PBEsol gives HfTi$_{2}$VSi$_{4}$ (Pmm2) a mean atomic volume of 14.9 A^3/atom.
PET-OMat-S (machine-learned potential) gives RbAgAu6S4 (Cm) (-2% uniaxial strain along [010]) a mean atomic volume of 27.2 A^3/atom.